[r²SCAN on HSE06 geometries] monoclinic ZrO₂, Au_Zr, charge +2, spin 1/2, about C1 symmetry, nucleus: Au with 6 O at 1.96 to 2.07 Å, part of the defect, 2.89 Å from the atom with the most spin (remark: transition-metal guests' couplings missed their lab check): ¹⁹⁷Au Fermi contact term a_iso = -2.89 MHz, axial hyperfine constant b of the ¹⁹⁷Au nucleus (where A∥ = a + 2b) = -0.10 MHz
[LAK on r²SCAN geometries] amorphous phase of In-Ga-Zn-O with 3:1:2 cation stoichiometry, O atom (neighbours Zn at 1.98 Å (which has 4 O), Zn at 2.04 Å (4 O), In at 2.18 Å (5 O), In at 2.26 Å (5 O); 2.41 Å from the defect) at an O vacancy (charge +2; the missing O was bonded to 2 In and 1 Zn; nearest metals Zn at 2.2 Å, In at 2.6 Å, In at 2.6 Å, Zn at 2.9 Å and In at 3.1 Å) (remark: such values missed their lab check; a learned potential made the glass; the sign means little, as η is near 1): nuclear quadrupole coupling constant C_Q of ¹⁷O = -1.03 MHz, asymmetry parameter of the nuclear quadrupole interaction = 0.90
[LAK on r²SCAN geometries] a-GaZnO (Ga:Zn = 1:1), Zn atom (bonded to 4 O at 1.95 to 2.10 Å), pristine, quenched model 7 (remark: such values missed their lab check; a learned potential made the glass): ⁶⁷Zn quadrupolar coupling constant C_Q = -22.4 MHz
[GGA-PBEsol] 1/4 ML S on Pt(111) (remark: the added element's arrangement is assumed): electron work function = 5.07 eV
[HSE] polar Pca2₁ Hf₀.₅Zr₀.₅O₂ containing Tb on 18.8% of cation sites together with compensating O-site vacancies on 4.69% of O sites, fully relaxed, single Hf₁₃Zr₁₃Tb₆O₆₁ SQS (remark: not checked against measurements; the polar phase is strongly distorted; a more distorted form of the stress-free polar phase is lower): average high-frequency dielectric constant ε∞ = 4.37
[harmonic transition-state theory on optB88-vdW//rev-vdW-DF2] TaI₅(ads) → TaI₄(ads) + I(ads) on Al-terminated Al₃Ta(110) at an I precoverage of 5.7 nm⁻², lateral cell area: 1.4 nm² (remark: the same calculation in rev-vdW-DF2 missed its lab check on clean surfaces' barriers; the layer rearranges into a higher form than its reference, and a lower one may exist; any barrier to entering the layer is left out; no saddle was found on the path; may be too fast, as any rise to the separated fragments isn't counted): log10 of the unblocked reaction probability per gas-surface encounter at 300 °C (no blocking by the layer) = -2.0
[HSE06 ΔSCF] GeO₂ film on the Ge(001) substrate, O atom (bonded to 2 Ge at 1.72 to 1.79 Å with an angle of 136°; 4.2 Å from the defect's centre; 1.5 Å into the amorphous GeO2 from the interface) at interstitial H (charge -1; 3.9 Å into the amorphous GeO2 from the interface) in a stack (remark: atoms' shifts narrowly missed their lab check; one small model of the interface; a bond of the stack has broken): ΔEB(O 1s) relative to the same atom in the defect-free system = -0.37 eV
[PBEsol on r²SCAN geometries] TaB₂ (P6/mmm), Pt_B (remark: not checked against measurements): solution energy of Pt relative to bulk Pt and bulk B = 2.01 eV
[RPBE//r²SCAN+rVV10] otherwise clean InN(11-20) surface, reaction H2(g) + CH3* → H* + CH4(g) (exchange with a surface group; the molecule's H atom bonds to the surface group's C atom, and the rest of the molecule stays on the surface) at a surface In atom, H* on an N next to the site, 1.40 nm² cell (remark: not checked against measurements): ΔE_ads before reaction (negative if bound) = 0.09 eV, overall reaction energy, from separated reactants to separated products = -0.13 eV, energy of the adsorbed products relative to the separated reactants, before desorption = 0.01 eV, product desorption energy = -0.13 eV
[RPBE] diffusion of the pair of substitutional Mo and a vacancy on Ni sites in bulk CsCl-type NiAl (remark: not checked against measurements): diffusion barrier = 2.35 eV
[r²SCAN] amorphous phase of In-Ga-Zn-O with 1:2:1 cation stoichiometry, Zn atom (neighbours O at 1.92, 1.93 and 1.94 Å; H at 1.76 Å; nearest metal Zn at 3.12 Å; 1.76 Å from the defect) at an O vacancy holding two H (charge +2; as one H on metal and a hydroxyl; the missing O was bonded to 2 In, 1 Ga and 1 Zn; nearest metals Zn at 2.0 Å, In at 2.2 Å, In at 2.3 Å, Ga at 2.5 Å and In at 3.4 Å) (remark: not checked against measurements; a learned potential made the glass; without the cell's charged background, about 0.2 eV higher per unit of positive charge; with the core hole its sign may differ): initial-state Zn 1s core-level shift (CLS) from the mean Zn binding energy in the defect-free film = 0.61 eV, change in the atom's initial-state Zn 1s binding energy on introducing the defect = 0.77 eV
[HSE06+D3(BJ)//r²SCAN+rVV10] isolated Sb adatom on single-layer WS₂ (remark: not checked against measurements): E_ads (vs. isolated atom, negative = bound) = -0.455 eV
[r²SCAN+rVV10//rev-vdW-DF2] reaction Rh(acac)(cod)* → Rh(cyclo[CCH2CH2CHCHCH2CH2CH])(acac)* + H* on Rh(211) precovered with 5.6 Al per nm², 1.78 nm² cell, acac: acetylacetonate, cod: 1,5-cyclooctadiene (remark: the same calculation in rev-vdW-DF2 missed its lab check on clean surfaces' barriers; it may split as it lands; the slab's lower magnetic state isn't used): transition-state energy relative to the adsorbed reactant = 0.70 eV
[DD-PBE0 on HSE06 geometries] ordered Hf₀.₅Zr₀.₅O₂ (Pc), Y_Zr-V_O associate, polar orthorhombic phase, Hf and Zr in alternate (001) planes, charge +2, spin 1/2, on the O site with 1 Hf and 2 Zr at a mean 2.11 Å, about C1 symmetry, nucleus: Zr with 7 O at 2.02 to 2.27 Å, 3.07 Å from the atom with the most spin: quadrupolar coupling constant of ⁹¹Zr = -21.7 MHz, Voronoi spin population of the atom = -0.007 electrons
[dielectric-dependent range-separated hybrid r²SCAN] adatom of Cl on free-standing monolayer ZrNCl (β) (remark: a further charge may be stable): largest stable q (signed) = 0.00 e, minimum stable charge state = -1 e
[HSE] baddeleyite-type HfO₂, Al_Hf-Lu_Hf associate, charge -1, spin 1/2, about C1 symmetry, nucleus: O with 1 Al at 1.89 Å, 1 Hf at 2.14 Å and 1 Lu at 2.57 Å, with the most spin (remark: this charge is never the stable one): principal component of A(¹⁷O) with the smallest absolute value = 32.7 MHz, oxygen-17 hyperfine interaction tensor eigenvalue with the middle absolute value = 33.4 MHz, ¹⁷O principal hyperfine coupling constant (largest in magnitude) = -232 MHz, core-polarization contribution to the ¹⁷O isotropic hyperfine coupling constant = 75.7 MHz